DFT results

Calculations on Ba$_{3}$Rh$_{2}$Zn$_{4}$ [C2/m] with r2SCAN meta-GGA yield a resistivity × MFP, worst axis of 34.6 ×10⁻¹⁶ Ω m².
Calculations on Ce$_{3}$Rb$_{4}$ScSe$_{8}$ [R$\bar{3}$m] with r2SCAN+rVV10 yield a saturation magnetization of 0.069 T.